Compound, Space group, System, Functional, Remark, Result
Mn6B2Si, Immm, -1.6% biaxial strain in the (100) plane, PBEsol, -, density of states N(E) averaged over approximately EF ± 0.4 eV 1.081 states/eV per atom; E_strain 8.471 meV/atom; average in-plane stress (tensile positive) -9.089 GPa
Ir-Rh-Al-Cd compound Ir2Rh4Al3Cd3, "Pmmm, #47", -, r2SCAN, -, density of states N(E) averaged over approximately EF ± 0.4 eV 0.350 states/eV per atom
Ru6Zn5Sn, Cmmm, on the lattice of Ru6Al5Sn, r2SCAN, -, density of states N(E) averaged over approximately EF ± 0.4 eV 0.834 states/eV per atom; near-EF spin polarization -41.89 %; highest spin magnetic moment among all atomic sites 0.983 Bohr magnetons
Ni-Zn-Bi compound Ni9ZnBi2, "P4/mmm, #123", with the lattice vectors of Ni9ZnSb2, PBEsol, -, density of states N(E) averaged over approximately EF ± 0.4 eV 0.760 states/eV per atom; near-EF spin polarization -7.69 %; Voigt–Reuss–Hill shear modulus 86.22 GPa; Young's modulus (Voigt–Reuss–Hill average) 229.3 GPa; stiffness matrix element C11 320.8 GPa; stiffness matrix element C12 173.8 GPa
RhSn2, Cmce, -1% uniaxial strain along [100], HSE06, "doubtful: the average over energy may be far from the value at the Fermi level itself, and can even change the other way", density of states N(E) averaged over approximately EF ± 0.4 eV 0.292 states/eV per atom
NiZn2O4, Imma, -, PBEsol, "doubtful: the average over energy may be far from the value at the Fermi level itself, and can even change the other way", density of states N(E) averaged over approximately EF ± 0.4 eV 0.379 states/eV per atom
La8AsP3Sb4, "I4/mmm, #139", with the lattice vectors of Y8AsP3Sb4, SCAN+rVV10, -, density of states N(E) averaged over approximately EF ± 0.4 eV 0.154 states/eV per atom
manganese tin germanide (Mn16SnGe), "C2/m, #12", -, LDA, "doubtful: the average over energy may be far from the value at the Fermi level itself, and can even change the other way", density of states N(E) averaged over approximately EF ± 0.4 eV 1.248 states/eV per atom
barium strontium iridium oxide (Ba3SrIr2O9), "P-3m1, #164", -, r2SCAN, -, density of states N(E) averaged over approximately EF ± 0.4 eV 0.268 states/eV per atom; near-EF spin polarization -79.45 %; highest spin magnetic moment among all atomic sites 1.156 Bohr magnetons
Sc6Zr3SO2, "C2/m, #12", [001]–[010] shear strain: +4.5%, HSE06, -, density of states N(E) averaged over approximately EF ± 0.4 eV 0.605 states/eV per atom; E_strain 6.041 meV/atom; shear stress τ 2.292 GPa
Nb6C5N, "P-31m, #162", -, LDA (VWN), -, density of states N(E) averaged over approximately EF ± 0.4 eV 0.438 states/eV per atom
MgY2Zn2Cd2, P1, -, HSE06, -, density of states N(E) averaged over approximately EF ± 0.4 eV 0.469 states/eV per atom
Sr-Au-Zn-Sn compound SrAu2ZnSn, "C2, #5", -, SG4, -, density of states N(E) averaged over approximately EF ± 0.4 eV 0.442 states/eV per atom
Ga5Al3N7As, "P3m1, #156", -, r2SCAN+rVV10, -, density of states N(E) averaged over approximately EF ± 0.4 eV 0.078 states/eV per atom
Ag2ZnAsSeS3, P1, -, MGGAC, -, density of states N(E) averaged over approximately EF ± 0.4 eV 0.290 states/eV per atom
NbFe2Ni8, C2/m, -, HSE06, -, density of states N(E) averaged over approximately EF ± 0.4 eV 0.343 states/eV per atom; near-EF spin polarization -12.64 %; highest spin magnetic moment among all atomic sites 3.417 Bohr magnetons
tin lead silicide (Sn3Pb2Si), "P3m1, #156", -, MS-PBEl, -, density of states N(E) averaged over approximately EF ± 0.4 eV 0.180 states/eV per atom
TiSn2TaSe3S5, Pm, -, rev-vdW-DF2, -, density of states N(E) averaged over approximately EF ± 0.4 eV 0.286 states/eV per atom
Ni2Pd2GeSi, "P4/mmm, #123", -, LDA, -, density of states N(E) averaged over approximately EF ± 0.4 eV 0.471 states/eV per atom
Sb4S3, "R-3m, #166", "(0001) biaxial strain, ε = -1.5%", r2SCAN+rVV10, -, density of states N(E) averaged over approximately EF ± 0.4 eV 0.101 states/eV per atom
Li-Ir-Al compound Li5Ir6Al, "Immm, #71", with the lattice vectors of Mg5Ir6Al, PBEsol, -, density of states N(E) averaged over approximately EF ± 0.4 eV 1.032 states/eV per atom
NaPdAu3C6N6, "P312, #149", external pressure of 16 GPa, TPSS, "doubtful: the average over energy may be far from the value at the Fermi level itself, and can even change the other way", density of states N(E) averaged over approximately EF ± 0.4 eV 0.334 states/eV per atom
Pt-Mn-Fe compound Pt6Mn5Fe, "C2/m, #12", -, HSE06, -, density of states N(E) averaged over approximately EF ± 0.4 eV 0.303 states/eV per atom; near-EF spin polarization -21.38 %; highest spin magnetic moment among all atomic sites 4.373 Bohr magnetons
Mg-Gd-Pt compound Mg2GdPt9, "R-3m, #166", with the lattice vectors of Mg2GdNi9, HSE06, -, density of states N(E) averaged over approximately EF ± 0.4 eV 0.364 states/eV per atom; near-EF spin polarization 1.04 %; highest spin magnetic moment among all atomic sites 6.875 Bohr magnetons
Cu-In-Sn compound Cu9InSn2, "P-6m2, #187", -, PBEsol, -, density of states N(E) averaged over approximately EF ± 0.4 eV 0.350 states/eV per atom
HfV2C2, C2, -, r2SCAN, -, density of states N(E) averaged over approximately EF ± 0.4 eV 0.528 states/eV per atom; configurational energy (Immm ordering taken as zero) 156.8 meV/atom
C10H4Bi2S2, P21/c, -1% biaxial strain in the (001) plane, rVV10, -, density of states N(E) averaged over approximately EF ± 0.4 eV 0.105 states/eV per atom; E_strain 0.660 meV/atom; average in-plane stress (tensile positive) -0.684 GPa
HfZr3Co4Pt4In4, P-43m, spins up-up-down-down, WC, -, density of states N(E) averaged over approximately EF ± 0.4 eV 0.675 states/eV per atom; highest spin magnetic moment among all atomic sites 1.325 Bohr magnetons
tungsten gallium carbide (W3GaC2), "P63/mmc, #194", -, HSE06, -, density of states N(E) averaged over approximately EF ± 0.4 eV 0.491 states/eV per atom
tantalum molybdenum selenide (TaMo4Se10), "P1, #1", external pressure of 4.5 GPa, r2SCAN+D3(BJ), -, density of states N(E) averaged over approximately EF ± 0.4 eV 0.295 states/eV per atom
scandium vanadium boride (ScV2B6), "P6/mmm, #191", -, r2SCAN, -, density of states N(E) averaged over approximately EF ± 0.4 eV 0.290 states/eV per atom; Voigt–Reuss–Hill shear modulus 248.4 GPa; Young's modulus (Voigt–Reuss–Hill average) 562.5 GPa; stiffness matrix element C11 652.5 GPa; stiffness matrix element C12 79.49 GPa; stiffness matrix element C13 105.1 GPa
nickel silver selenide (Ni4AgSe8), "F-43m, #216", -, r2SCAN, -, density of states N(E) averaged over approximately EF ± 0.4 eV 0.546 states/eV per atom